SevenNet-l3i5+D3(BJ) (machine-learned potential) run on In4AlPAs4 (space group Cm), +2% biaxial strain in the (001) plane finished: mean atomic volume = 27 Å³/atom
LDA run on PtVMoS6 (space group No. 8) finished: mean density of states in a window of roughly ±0.2 eV centred on EF = 0.352 states/eV per atom
r²SCAN run on MgCd4Zn3S8 (space group No. 156), -1.6% [0001] uniaxial strain finished: electron effective mass m* = 0.20 m₀
PBEsol run on Cd7S5Se2 (space group No. 12) finished: mean density of states in a window of roughly ±0.4 eV centred on EF = 0.196 states/eV per atom
r²SCAN run on BaTa2As2O11 (space group R-3m), +1.5% shear strain between [1-100] and [11-20] finished: strain-induced change in total energy = 0.708 meV atom⁻¹, shear stress component = 0.859 GPa
r²SCAN run on Au2CuAgIn4Te8 (space group No. 38), (001) biaxial strain, ε = +1% finished: longest Ag bond length in the first coordination shell = 2.767 Å, strain component in the direction normal to (001) = -1.356 %
RPA@r²SCAN run on Au2CdZn (space group No. 123), relaxed from Cmmm finished: E_f = -0.2 eV/atom
HSE06 run on Hf3Zr3PtCu (space group No. 146) finished: mean atomic volume = 20 Å³/atom
mBJ run on YbVO4 (space group I41/amd) finished: electron effective mass m* = 1.64 m₀
RPA@PBEsol run on Ni2RhAl3 (space group No. 156) (remark: doubtful: it includes the strain energy of another functional's geometry) finished: E_f = -0.3 eV/atom
PET-OMat-S (machine-learned potential) run on Cd2Hg2Se3Te (space group R3m) finished: min. optical phonon freq. at Γ (imag. as negative) = 16.94 1/cm
PBEsol run on Ca2CuGe2 (space group No. 12) finished: mean density of states in a window of roughly ±0.2 eV centred on EF = 0.319 states/eV per atom
HSE06+D3 run on C2ZnN2 (space group No. 122), at a pressure of 4 GPa finished: mean atomic volume = 15 Å³/atom
HSE06 run on AgAuCdSiS4 (space group No. 82) finished: calculated direct gap Eg,dir = 1.759 eV, hole effective mass (harmonic mean over directions) = 0.858 m₀
r²SCAN run on MnPt2 (space group No. 141) (remark: doubtful: it includes the strain energy of another functional's geometry) finished: E_f = -0.6 eV/atom
r²SCAN run on RuPt2AgIr4 (space group R-3m), on the lattice of RuPt2AgCu4 finished: net magnetization = 0.5 Bohr magnetons per atom
MACE-MPA-0 (machine-learned potential) run on BaCr4InO7 (space group No. 216) finished: mean atomic volume = 15 Å³/atom
PET-OMAD-S (machine-learned potential) run on Zr3MoC4 (space group No. 139) finished: E_f = -0.7 eV/atom
PBEsol run on Mn2Li5Ga (space group No. 55) finished: min. optical phonon freq. at Γ (imag. as negative) = 19.77 1/cm
r²SCAN run on TaMo3 (space group No. 71) finished: mean density of states in a window of roughly ±0.2 eV centred on EF = 0.438 states/eV per atom, mean Fermi velocity ⟨vF⟩ = 7.800 10⁵ m/s
HSE06 run on CuCoSe2 (space group No. 115), lattice parameters set to MnCoSe2 values finished: calculated bandgap energy = 0.0 eV
LDA run on Rb3NbSe3Te (space group Cmc21), Cm order with 40% unlike pairs finished: electron effective mass m* = 0.98 m₀
MS0 run on NiPd3 (space group No. 65) (remark: doubtful: the cell isn't fully relaxed) finished: mean atomic volume = 14 Å³/atom
PBEsol run on K2AgAuTe2 (space group No. 12) finished: calculated bandgap energy = 1.7 eV
GW (G0W0@r²SCAN) run on InGa6As7 (space group No. 160), (0001) biaxial strain, ε = -2.4% finished: calculated direct gap Eg,dir = 1.167 eV
r²SCAN run on BaBiSbB2O7 (space group No. 146) finished: E_f = -2.2 eV/atom
AM05 run on Ba2Sr2Zn (space group I4/mmm), +1.5% uniaxial strain along [100] finished: mean atomic volume = 41 Å³/atom
HSE06+D3 run on C3BrN (space group No. 11), at a pressure of 8 GPa finished: electron effective mass m* = 0.68 m₀
rev-vdW-DF2 run on HfTaSnSe6 (space group No. 156) finished: mean density of states in a window of roughly ±0.2 eV centred on EF = 0.293 states/eV per atom
PET-OMat-S (machine-learned potential) run on Mg4Ge4Te3SSe4 (space group No. 1) finished: shear modulus (VRH average) = 21.20 GPa, VRH-averaged elastic modulus E = 54.14 GPa, VRH Poisson's ratio = 0.277, longitudinal sound velocity vl (polycrystalline) = 3.771 km/s, transverse sound velocity vt of the polycrystalline aggregate = 2.094 km/s, Debye temperature derived from elastic moduli = 240.7 K
r²SCAN run on Ca5Pt4 (space group No. 12), (001) biaxial strain, ε = +1.5% finished: strain-induced change in total energy = 2.550 meV atom⁻¹, direction-averaged in-plane stress σip (positive for tension) = 1.184 GPa
HSEsol run on LaAgAuGa2 (space group No. 129), lattice parameters set to LaRhAuGa2 values finished: mean density of states in a window of roughly ±0.2 eV centred on EF = 0.488 states/eV per atom